DFT results

r2SCAN run on monoclinic hafnium dioxide, arsenic dopant on a hafnium site, total magnetic moment 1 μB for q = -4 and 0 μB for q = -5 (remark: it has rearranged away from the named sites; one charge is never the lowest (negative U); such energies were too low in their lab check) finished: vertical photoionization energy (electron release from charge -5) = 1.58 eV
HISS run on monoclinic zirconium oxide (P21/c, monoclinic), cobalt dopant on a zirconium site, total magnetic moment 5 μB for q = +2 and 4 μB for q = +1 (remark: the same atoms are lower as another defect; the spin is unsure; the host also self-traps holes; such values missed their lab check) finished: vertical photoionization energy (hole release from charge +2) = 2.28 eV
DD-r2SCAN run on alpha-quartz silicon dioxide, interstitial hydrogen atom neighboring a gallium dopant on a silicon site, spin magnetic moments of 1 and 0 μB in charge states -1 and -2, respectively, metastable in charge state -2 (remark: it has rearranged away from the named sites; one charge is never the lowest (negative U); the pair isn't bound at some charges; such values missed their lab check) finished: vertical photoionization energy (electron release from charge -2) = 4.47 eV, vertical emission energy if radiative (hole capture at charge -2) = 6.11 eV
r2SCAN run on beta-Si3N4 (P63/m), As on Si's site, net spin 1 μB at charge -2 and 0 μB at charge -3 (remark: it has rearranged away from the named sites; one charge is never the lowest (negative U); such energies were too low in their lab check) finished: vertical photoionization energy (electron release from charge -3) = 1.97 eV, vertical emission energy if radiative (hole capture at charge -3) = 3.02 eV
HSE06 run on monoclinic InGaZnO4 (IGZO) (P2/m, monoclinic), vacant oxygen site neighboring a tin dopant on an indium site, cation-ordered cell, In site with 6 O neighbours (mean In–O 2.19 Å), O site with 1 Ga + 3 In neighbours (mean 2.15 Å), total moment 0 μB at q = +3 and 1 μB at q = +2, metastable configuration at q = +2 (remark: one charge is never the lowest (negative U); the pair isn't bound at some charges; such energies were too low in their lab check) finished: vertical photoionization energy (electron release from charge +2) = 1.68 eV, vertical emission energy if radiative (hole capture at charge +2) = 1.34 eV
r2SCAN run on beta-Ga2O3 (C2/m), Hg on Ga's site, on the Ga site with 6 O neighbours at a mean 2.00 Å, net spin 2 μB at charge +1 and 1 μB at charge 0 (remark: the host also self-traps holes; such energies were too low in their lab check) finished: vertical photoionization energy (hole release from charge +1) = 1.26 eV
r2SCAN run on α-aluminium oxide (R-3c, rhombohedral), phosphorus dopant on an aluminum site, total magnetic moment 1 μB for q = -1 and 0 μB for q = -2 (remark: such energies were too low in their lab check) finished: vertical photoionization energy (electron release from charge -2) = 3.49 eV, vertical emission energy if radiative (hole capture at charge -2) = 3.66 eV, vertical photoionization energy (hole release from charge -1) = 7.13 eV
HISS run on 4H-silicon carbide (P63mc, hexagonal), vacant silicon site neighboring a fluorine dopant on a carbon site, on the hexagonal site of C and the quasi-cubic site of Si, magnetic moment 0 μB at charge -1 and 1 μB at charge -2, metastable configuration at charge -2 (remark: such values missed their lab check) finished: vertical photoionization energy (electron release from charge -2) = 1.41 eV, vertical emission energy if radiative (hole capture at charge -2) = 2.27 eV, vertical photoionization energy (hole release from charge -1) = 3.65 eV